pre-perovskite PbTiO3 was studied in DFT (r2SCAN), where its density equals 6.84 g/cc and its cohesive energy equals 5.74 eV/atom. Measurements on PbTiO3 (tetragonal, P4mm) find a density of 7.94 g/cm³ (calculated from crystal structure).
tau-Ti3Co20B6 was studied in DFT (r2SCAN), where its V/N equals 9.9 Å^3/atom.
Within DFT (r2SCAN), the (010) surface plane of C3 O1 Sc1 Zr3 in Amm2, #38 is found to have a surface energy of 1.59 J m-2.
Within DFT (r2SCAN), the (001) surface plane of C1 N1 Ti1 V1 in P4/nmm, #129 (slab: large) is found to have a meta-GGA (r2SCAN) adsorption energy for *H of 0.34 eV.